Calculated properties

RPBE on rescaled r2SCAN geometries run on Ru (space group P6_3/mmc), (0001) cleavage through a layer of substitutional Al on Ru sites, Al coverage of the plane 15.79 atoms nm⁻² or 1 per primitive 1×1 cell, no net cell charge, cleavage through a 2.13 Å interlayer gap (remark: not checked against measurements) finished: relaxed work of separation W_sep (both surfaces combined) = 4.36 J/m2